Simulation summary

Q: What does LAK on r2SCAN geometries give for a Ga atom (neighbours O at 1.87, 1.88 and 1.91 Å; H at 1.52 Å; nearest metal Ga at 2.89 Å; 1.52 Å from the defect) at interstitial H (charge -1; as H on metal; nearest metals Ga at 1.5 Å, Zn at 2.5 Å, In at 2.6 Å, Zn at 2.9 Å and In at 3.3 Å) in a-InGaZnO4 model prepared by cooling at 270 K/ps (remark: such values missed their lab check; a learned potential made the glass; usually not the lowest form at this charge)?
A: The quadrupole coupling C_Q of ⁷¹Ga is -35.8 MHz and the field-gradient asymmetry η is 0.54.